First-principles data

Compound & Symmetry & Case & Method & Remark & Result \\
\hline
Pt3Au5 & Cmmm & - & DFT-PBEsol & - & formation energy 0.1 eV/atom \\
Ga$_4$Al$_2$AsSb$_5$ & C2, monoclinic & +1% equibiaxial strain in (001) & TASK & - & calculated band-gap energy 1.2 eV \\
SrLaPt$_2$P$_2$ & P$\bar{3}$m1, trigonal & -2% equibiaxial strain in (0001) & DFT-r2SCAN & - & density of states within about 0.2 eV of the Fermi energy 0.261 states/eV per atom; mean biaxial stress (tension positive) -5.793 GPa \\
C$_5$H$_4$N$_2$Se$_2$ & P2$_1$/m, monoclinic & P = 1 GPa & rVV10 & - & average volume per atom 11 A^3/atom \\
LiAgCrO$_4$ & I$\bar{4}$, tetragonal & ε_[001] = +1.2%, uniaxial & DFT (LDA) & - & calculated direct gap E$_g$,dir 1.765 eV \\
Ba$_2$BiTaO$_6$ & C2/m, monoclinic & uniaxial strain ∥ [010]: -4.5%, transverse dimensions constant & DFT-PBEsol & doubtful & hole effective mass (harmonic mean over directions) 0.422 m₀ \\
ordered Si$_{0.5}$Ge$_{0.4}$Sn$_{0.1}$ & Imm2, orthorhombic & ε_[001] = -2.4%, uniaxial & DFT-PBEsol & - & average volume per atom 22 A^3/atom \\
delafossite silver aluminium oxide & R$\bar{3}$m, rhombohedral & ε_[11$\bar{2}$0] = -0.75%, uniaxial & WC & - & electron band mass 0.48 m₀ \\
La$_2$SbTe & Fd$\bar{3}$m, cubic & - & PET-MAD-S 1.6 (machine-learned potential) & - & formation energy -1.7 eV/atom \\
PdSnS & Pca2$_1$, orthorhombic & - & DFT-HSE06 & - & calculated band-gap energy 0.4 eV \\
Gd$_2$Mn$_2$O$_7$ & C2/m, monoclinic & - & DFT-PBEsol & - & average volume per atom 14 A^3/atom \\
Ti$_2$Ir$_3$Ru$_3$ & P$\bar{3}$m1, trigonal & - & DFT-HSE06 & - & C33 505.6 GPa; C44 105.8 GPa; Poisson's ratio (Voigt–Reuss–Hill average) 0.305; polycrystalline P-wave velocity 5.700 km/s; aggregate shear-wave velocity V$_S$ 3.019 km/s; θ$_D$ from the mean sound velocity 416.4 K \\
alpha-manganous sulfate & - & +4.5% shear, axes [010] and [100] & DFT-PBEsol & - & electron band mass 1.74 m₀ \\
AgAlGeS$_4$ & I$\bar{4}$, tetragonal & - & PET-OMAD-S+D3(BJ) (machine-learned potential) & without LO-TO splitting & highest-frequency Γ mode without LO–TO splitting 453 cm^-1 \\
MgAlInSiO$_6$ & R3, rhombohedral & - & vdW-DF-cx & - & hole effective mass (harmonic mean over directions) 2.027 m₀ \\
PbSb2O6 & P-31m & at 7.5 GPa & MS2 & - & calculated direct gap E$_g$,dir 2.452 eV \\
Pb$_2$CdBr$_6$ & P$\bar{3}$1m, trigonal & - & DFT (LDA) & doubtful: it includes the strain energy of another functional's geometry & formation energy -1.1 eV/atom \\
L10 FeNi & - & ε_[001] = +1.2%, uniaxial & PET-OMat-S (machine-learned potential) & - & strain energy per atom 0.879 meV per atom; uniaxial stress σ (positive in tension) 2.094 GPa \\
Zr$_2$NiAu & Pmc2$_1$, orthorhombic & - & AM05 & - & density of states within about 0.2 eV of the Fermi energy 0.981 states/eV per atom \\
Zn3InBiSe6 & R3 & - & DFT-HSE06 & - & calculated direct gap E$_g$,dir 2.364 eV \\
Cd$_4$GeSiO$_8$ & P2/m, monoclinic & using the Cd$_4$SnSiO$_8$ cell parameters & DFT-r2SCAN & doubtful & hole effective mass (harmonic mean over directions) 4.944 m₀ \\
Sc3Pt2Ga & Immm & -1% biaxial strain in the (010) plane & DFT-r2SCAN & - & unit-cell edge length a 3.517 Å; b 4.375 Å; c-axis length 14.53 Å; theoretical density 8.835 g/cm3; mean nearest-neighbor separation 2.704 Å; minimum first-shell distance around Ga 2.807 Å \\
SnPt$_2$SSe$_5$ & P3m1, trigonal & - & r²SCAN+rVV10 & - & average volume per atom 23 A^3/atom \\
ZrFe$_2$Ge & Fm$\bar{3}$m, cubic & - & M06-SX & - & calculated direct gap E$_g$,dir 2.506 eV; hole effective mass (harmonic mean over directions) 0.339 m₀ \\